[hybrid DFT (HSE06)] monoclinic hafnium(IV) oxide (space group P21/c), Br-for-O substitution (Br_{O}), charge 0, spin 1/2, on the O site with 3 Hf at a mean 2.08 Å, about C1 symmetry, nucleus: Hf with 7 O at 2.04 to 2.28 Å, 3.05 Å from the atom with the most spin: spin density integrated over the atom's Voronoi cell = 0.175 electrons, Ns↑ − Ns↓ in the atom's PAW sphere = 0.001 electrons, net p-electron spin within the atom's projector augmented-wave sphere = 0.003 electrons, d-orbital spin population in the atom's PAW sphere = 0.148 electrons